DFT results

GGA-PBEsol predicts that In2RuNiLa (space group P4/nmm) has a cell volume per atom of 20.8 Å3/atom. GGA-PBEsol gives NiFe3 (space group P4/mmm) (remark: doubtful) an avg. Fermi velocity v_F of 2.252 10⁵ m/s. HSE predicts that Si8Ge3C3Sn2 (space group Pm) (at 4.5 GPa) has a density of states within about 0.4 eV of the Fermi energy of 0.064 states/eV per atom. MACE-MPA-0 (machine-learned potential) predicts that Sc6CN2 (space group C2/m) has a cell volume per atom of 16.5 Å3/atom. SCAN gives AlIn2GaN4 (space group P4/mmm) (in the ScIn2AlN4 lattice) a density of states within about 0.2 eV of the Fermi energy of 0.109 states/eV per atom. DFT-LDA gives LiNbPt2 (space group P4/mmm) a cell volume per atom of 13.9 Å3/atom. HSE predicts that Au3CuRb4O8 (space group Cm) (pressurized to 1 GPa) (remark: doubtful: two programs disagree under PBEsol) has a computed direct band gap of 2.463 eV. HSE06+D3 predicts that PtHf3Se8 (space group P1) ((001) in-plane biaxial strain of -3%) has a computed energy gap of 0.80 eV.